We ran MS-PBEl on a neutral Ti-on-Mo antisite in Ti3MoSi4 [Cmc21] (32-atom cell) and found that its DOS near E_F (about ±0.4 eV) is 0.515 states/eV per atom.
When a neutral hydrogen interstitial defect in Ba5Sr4 [I4/mmm] (27-atom supercell, Ba-rich conditions) is calculated with r2SCAN+SOC (remark: doubtful: it includes the strain energy of another functional's geometry), the formation enthalpy is -0.8 eV.
We ran TASK on Al substituting for Hf (10-fold site) in Hf3Te2 [I4/mmm] (16.7% Al) and found that its DOS near E_F (about ±0.4 eV) is 0.442 states/eV per atom.
We ran r2SCAN+rVV10 on a 2D sheet of GeBi2Se4 [R3m] (layer number N = 1) and found that its mean distance to the closest neighbouring atom is 2.814 Å, its distance between the outermost atomic planes is 10.68 Å and its unit cell dimension a is 4.047 Å.